{"compound": "aqueous cleavage of the Ge-Si bond of Ge(OH)-Si at a corner of a ten-atom cage cut from silicon and capped with H, as on a (111) face, with Si elsewhere (a cluster model of SiGe) by OH⁻", "system": "3 extra explicit H2O, [etchant] = 1 M, associative pathway", "method": "ωB97M-V/C-PCM//B3LYP-D4", "remark": "this method missed its lab check", "Gibbs energy of the reactant complex relative to the separated reactants (25 °C) [kJ/mol]": 5.2, "Gibbs energy of the first transition state relative to the separated reactants (Ge-O forms, 25 °C) [kJ/mol]": 60.1, "Gibbs energy of the first intermediate relative to the separated reactants (adduct, 25 °C) [kJ/mol]": 52.9, "Gibbs energy of the second intermediate relative to the separated reactants (with the bond broken and a new group on the center, 25 °C) [kJ/mol]": 60.8, "Gibbs energy of the third transition state relative to the separated reactants (H transfer, 25 °C) [kJ/mol]": 92.2, "Gibbs energy of the product complex relative to the separated reactants (25 °C) [kJ/mol]": 11.0}